Calculated properties

Crystal; Space group; System; Method; Result; lab value
SrZnAl2S5; Pna21; -; DFT (r2SCAN); "calculated density 2.75 g/cm³; energy above the convex hull of competing phases 102 meV atom⁻¹; atomisation energy per atom 4.24 eV/atom"; -
Mn2Fe6H; Fm-3m; -; DFT (r2SCAN); "calculated density 7.69 g/cm³; energy above the convex hull of competing phases 105 meV atom⁻¹; atomisation energy per atom 4.00 eV/atom; DOS at the Fermi level 0.42 per eV per atom"; -
lithium superoxide; R-3m; -; r²SCAN+rVV10; "calculated density 2.43 g/cm³; energy above the convex hull of competing phases 32 meV atom⁻¹; atomisation energy per atom 3.45 eV/atom; DOS at the Fermi level 0.26 per eV per atom"; -
Co2Mn2O10PV; C2; -; r²SCAN+U; "calculated density 4.27 g/cm³; energy above the convex hull of competing phases 23 meV atom⁻¹"; -
AsCa; P-62m; -; r²SCAN+rVV10; "calculated density 3.67 g/cm³; energy above the convex hull of competing phases -35 meV atom⁻¹; atomisation energy per atom 3.93 eV/atom"; -
B17C5; P1; -; DFT (r2SCAN); "calculated density 2.59 g/cm³; energy above the convex hull of competing phases 23 meV atom⁻¹; atomisation energy per atom 6.61 eV/atom"; -
HfSn3; Cmmm; -; DFT (r2SCAN); "calculated density 8.55 g/cm³; energy above the convex hull of competing phases 53 meV atom⁻¹; atomisation energy per atom 4.18 eV/atom; DOS at the Fermi level 0.38 per eV per atom"; -
HfNb2O5; P21/c; -; DFT (r2SCAN); "calculated density 8.21 g/cm³; energy above the convex hull of competing phases 33 meV atom⁻¹; atomisation energy per atom 7.19 eV/atom; DOS at the Fermi level 0.12 per eV per atom"; -
Cu3RuSi3; P-1; -; DFT (r2SCAN); "calculated density 6.96 g/cm³; energy above the convex hull of competing phases 87 meV atom⁻¹; DOS at the Fermi level 0.18 per eV per atom"; -
CHf2O2; P-3m1; -; r²SCAN+rVV10; "calculated density 11.58 g/cm³; energy above the convex hull of competing phases 105 meV atom⁻¹; atomisation energy per atom 8.02 eV/atom; DOS at the Fermi level 0.05 per eV per atom"; -
Nb4Si; P21/m; -; DFT (r2SCAN); "calculated density 7.71 g/cm³; energy above the convex hull of competing phases 4 meV atom⁻¹; atomisation energy per atom 6.47 eV/atom; DOS at the Fermi level 0.65 per eV per atom"; Nb4Si (phase not stated): density 8.01 g/cm³ (pycnometric)
orthorhombic BaSi2; Pnma; -; LAK; "calculated density 3.53 g/cm³; energy above the convex hull of competing phases -44 meV atom⁻¹"; density 3.54 g/cm³ (orthorhombic BaSi2 type)
Cr2Se5Sn; P-6m2; -; r²SCAN+rVV10; "calculated density 5.76 g/cm³; energy above the convex hull of competing phases 134 meV atom⁻¹; atomisation energy per atom 3.61 eV/atom"; -
corundum-type rhodium(III) oxide; -; -; DFT (r2SCAN); "calculated density 7.97 g/cm³; energy above the convex hull of competing phases 7 meV atom⁻¹; atomisation energy per atom 4.77 eV/atom"; density 8.09 g/cm³ (corundum type)
BaHfTe2; Cmcm; -; DFT (r2SCAN); "calculated density 6.32 g/cm³; energy above the convex hull of competing phases 86 meV atom⁻¹; atomisation energy per atom 4.61 eV/atom"; -
Fe5Ga6Pd; Immm; -; DFT (r2SCAN); "calculated density 8.40 g/cm³; energy above the convex hull of competing phases 72 meV atom⁻¹; atomisation energy per atom 3.84 eV/atom; DOS at the Fermi level 0.38 per eV per atom"; -
GeMo9; C2/m; -; DFT-PBEsol; "calculated density 10.24 g/cm³; DOS at the Fermi level 0.50 per eV per atom"; -
Ag2CaO5Y2; P21/m; -; DFT (r2SCAN); "calculated density 5.33 g/cm³; energy above the convex hull of competing phases 10 meV atom⁻¹; atomisation energy per atom 5.65 eV/atom"; -
Co2ScSn; I4/mmm; -; DFT (r2SCAN); "calculated density 7.81 g/cm³; energy above the convex hull of competing phases 35 meV atom⁻¹; atomisation energy per atom 4.51 eV/atom; DOS at the Fermi level 0.23 per eV per atom"; -
ZrWTe4; C2/m; no spin; r²SCAN+rVV10; "calculated density 7.58 g/cm³; atomisation energy per atom 4.58 eV/atom; DOS at the Fermi level 0.272 per eV per atom"; -
B3Ba2BrO9Sr3; C2221; -; DFT (r2SCAN); "calculated density 4.60 g/cm³; energy above the convex hull of competing phases 14 meV atom⁻¹; atomisation energy per atom 6.08 eV/atom"; -
BaIr2O5; Imma; -; r²SCANh; calculated density 9.29 g/cm³; -
AgCd2FeTe4; I-42m; -; r²SCAN+rVV10; "calculated density 5.85 g/cm³; atomisation energy per atom 2.84 eV/atom"; -
B2Mg5; P-6m2; -; DFT (r2SCAN); "calculated density 2.03 g/cm³; energy above the convex hull of competing phases 21 meV atom⁻¹; atomisation energy per atom 3.05 eV/atom; DOS at the Fermi level 0.27 per eV per atom"; -
Fr2SbH; Cmcm; -; r²SCAN+rVV10; "calculated density 5.89 g/cm³; energy above the convex hull of competing phases -34 meV atom⁻¹"; -
B8Zr; C2/m; -; DFT (r2SCAN); "calculated density 3.96 g/cm³; energy above the convex hull of competing phases 135 meV atom⁻¹; atomisation energy per atom 6.35 eV/atom; DOS at the Fermi level 0.13 per eV per atom"; -
GaNi3P3; Imm2; -; r²SCAN+rVV10; "calculated density 5.35 g/cm³; energy above the convex hull of competing phases 57 meV atom⁻¹; atomisation energy per atom 4.52 eV/atom; DOS at the Fermi level 0.47 per eV per atom"; -
GaC; P6/mmm; -; r²SCAN+rVV10; "calculated density 5.01 g/cm³; energy above the convex hull of competing phases 252 meV atom⁻¹; atomisation energy per atom 5.12 eV/atom; DOS at the Fermi level 0.23 per eV per atom"; -
CrSnS2; R-3m; -; DFT (r2SCAN); "calculated density 4.66 g/cm³; energy above the convex hull of competing phases 37 meV atom⁻¹; atomisation energy per atom 3.88 eV/atom; DOS at the Fermi level 0.19 per eV per atom"; -
BaMgSbF; P4/nmm; -; DFT (r2SCAN); "calculated density 4.81 g/cm³; energy above the convex hull of competing phases -29 meV atom⁻¹; atomisation energy per atom 4.00 eV/atom"; -
Fe4MnN5; R3m; -; DFT (r2SCAN); "calculated density 5.32 g/cm³; energy above the convex hull of competing phases 35 meV atom⁻¹; atomisation energy per atom 4.79 eV/atom; DOS at the Fermi level 0.22 per eV per atom"; -
Cr2OSe4Si; R3m; -; r²SCAN+rVV10; "calculated density 4.60 g/cm³; energy above the convex hull of competing phases 58 meV atom⁻¹; atomisation energy per atom 4.38 eV/atom"; -